We ran LDA on AuBCa (P-6m2) and found that its E_f is -0.21 eV per atom.
When In4LaS12Y3 (Pm) is calculated with r2SCAN+SOC, the E_f is -1.58 eV per atom.
When AgGa2Ti (P4/mmm) is calculated with GGA-PBEsol, the E_f is -0.33 eV per atom.
When Mo2PtS8Sn (P-6m2) is calculated with rVV10, the E_f is -0.43 eV per atom.
We ran PET-OMAD-S (machine-learned potential) on NaCu3S2 (P-3m1) and found that its E_f is -0.38 eV per atom.
When InNi2Pd (P4/mmm) is calculated with r²SCAN, the E_f is -0.16 eV per atom.
When ordered Mg0.125Zn0.875O (P3m1) is calculated with r²SCAN, the E_f is -1.79 eV per atom.
When ordered Zr0.5Ti0.5PdSi2 (P4mm) is calculated with r²SCAN, the E_f is -0.58 eV per atom.